Ti$_{2}$CSn (C2/m, No. 12) was studied in DFT-LDA, where its N(E) within ~0.4 eV of E$_{F}$ equals 0.606 states/eV per atom.
A neutral Ge interstitial in GeSi2 (P63/mmc) (36-atom cell, Si-rich) was studied in DFT (r2SCAN), where its energy of formation equals 3.44 eV.
Cs3RbGd4Se8 (R-3m) was studied in DFT (r2SCAN), where its elastic stiffness constant C$_{33}$ equals 70.27 GPa, its elastic stiffness constant C$_{44}$ equals 22.36 GPa, its maximum zone-centre vibrational frequency of the computational cell equals 168.3 cm⁻¹, its maximum atom-resolved spin moment equals 7.026 μ_B, its mixing enthalpy with respect to R$\bar{3}$m RbGdSe$_{2}$ and R$\bar{3}$m CsGdSe$_{2}$ equals 4.292 meV atom⁻¹ and its ν$_{H}$ equals 0.250.
A neutral Al vacancy (site 1 of 3) in InAl3As4 (I212121) (32-atom cell, from the pure elements) was studied in DFT (PBEsol), where its energy of formation equals 3.74 eV.
Within DFT (PBEsol), the neutral point defect V$_\text{O}$ (site 3 of 3) in Ruddlesden-Popper Sr$_{3}$Mn$_{2}$O$_{7}$ (48-atom cell, from the pure elements) (remark: not the ground state) is found to have an energy of formation of 2.37 eV.
The point defect Y$_\text{Sr}$ in tetragonal strontium titanate (1 in 8) was studied in DFT (r2SCAN), where its unit-cell parameter a equals 5.487 Å, its lattice constant c equals 7.854 Å, its mean dopant-site bond length (CN = 12) equals 2.678 Å and its change in cell volume per atom equals -0.801 %.
Within hybrid DFT (HSE06), Sc$_{4}$Mo$_{4}$B$_{5}$C (P1, No. 1) is found to have a calculated E$_{g}$ of 0.00 eV.
the (110) intermetallic Ti$_{2}$TaRh$_{3}$ surface (P4/mmm, No. 123) (4.1 Å film) was studied in DFT (PBEsol), where its specific surface energy equals 2.33 J/m2.
Within SevenNet-0 (machine-learned potential), the point defect Fe$_\text{Cu}$ in Zr$_{5}$CuSb$_{3}$ (zirconium copper antimonide) (P6$_{3}$/mcm, No. 193) (1 in 4) is found to have a substitution energy E$_{sub}$ of 0.31 eV.
The neutral point defect V$_\text{Cs}$ in CsFe$_{2}$S$_{3}$ (cesium iron sulfide) (C2/m, No. 12) (24-atom cell, from the pure elements) was studied in DFT (PBEsol), where its energy of formation equals 2.96 eV.
Within DFT (r2SCAN), Fe$_{9}$Ge (iron germanide) (C2/m, No. 12) is found to have a N(E) within ~0.2 eV of E$_{F}$ of 0.463 states/eV per atom, a spin polarization near E$_{F}$ of -23.84 % and a maximum atom-resolved spin moment of 2.722 μ_B.
Within PET-OMAD-S (machine-learned potential), SrLa2CuAg5 (Amm2) (remark: doubtful: it relaxed to a cell whose proportions differ from the given one's by over 8%) is found to have a V/N of 23.2 Å^3/atom.
The neutral point defect Sn$_\text{Bi}$ in intermetallic La$_{6}$SnBi (P4/mmm, No. 123) (32-atom cell) was studied in DFT (PBEsol), where its N(E) within ~0.4 eV of E$_{F}$ equals 1.192 states/eV per atom.
Within hybrid DFT (HSE06), Br substituting for Cl in TlCdF2Cl (P4mm) (25% Br) is found to have a calculated largest eigenvalue gap in the neighborhood of the Fermi level of 3.375 eV and a calculated ε(lowest unoccupied) − ε(highest occupied) of 3.375 eV.
Within MACE-MPA-0 (machine-learned potential), intermetallic Hf$_{5}$MnRh$_{4}$ (P4/mmm, No. 123) is found to have a V/N of 17.1 Å^3/atom.
Within r2SCAN+D3(BJ)-ATM+SOC, the (010) Lu$_{2}$S$_{2}$Te surface (Immm, No. 71) (10.4 Å film) (remark: doubtful: it includes the strain energy of another functional's geometry) is found to have a specific surface energy of 0.56 J/m2.
The point defect Pd$_\text{Ni}$ in intermetallic TaNi (P6$_{3}$/mmc, No. 194) (1 in 18) was studied in PET-OMat-S (machine-learned potential), where its substitution energy E$_{sub}$ equals 0.21 eV.
Within DFT (PBEsol), B$_{5}$P$_{2}$AsSb$_{2}$ (C2, No. 5) (remark: without LO-TO splitting) is found to have a highest phonon wavenumber at q = 0 (without LO–TO splitting) of 745 cm⁻¹.
Within DFT (PBEsol), a (0001) film of CoPd (about 8 Å thick ({111} on the underlying cubic axes), with Ag for the outermost Pd) is found to have a N(E) within ~0.2 eV of E$_{F}$ of 0.625 states/eV per atom, a spin polarization near E$_{F}$ of -47.17 % and a maximum atom-resolved spin moment of 1.762 μ_B.
Within hybrid DFT (HSE06), Ta substituting for Sn in a sheet of SnTeS4 (1 in 12) is found to have a calculated ε(lowest unoccupied) − ε(highest occupied) of 0.706 eV, a total spin magnetic moment of the cell of 1 μ_B and a maximum atom-resolved spin moment of 0.342 μ_B.
Pd8AuSn6 (R-3) was studied in PET-OMat-S (machine-learned potential), where its elastic stiffness constant C$_{44}$ equals 21.86 GPa, its ν$_{H}$ equals 0.444, its longitudinal wave velocity of the polycrystalline aggregate equals 3.418 km/s, its transverse sound velocity v$_{t}$ of the polycrystalline aggregate equals 1.087 km/s and its Debye temperature from elastic constants equals 136.0 K.
Within AM05, the point defect Cu$_\text{Ge}$ in Cr$_{3}$Ge (chromium germanide) (Pm$\bar{3}$n, No. 223) (1 in 8) is found to have a N(E) within ~0.4 eV of E$_{F}$ of 0.722 states/eV per atom.
The (001) surface of Ba5As2 (C2/c) (8.6 Å film) was studied in PET-OMat-S (machine-learned potential), where its specific surface energy equals 0.34 J/m2.
A (11-20) film of Rb2YScS4 (about 8 Å thick, with K for the outermost Rb) was studied in hybrid DFT (HSE06), where its E$_{vac}$ − E$_{VBM}$ equals 5.21 eV.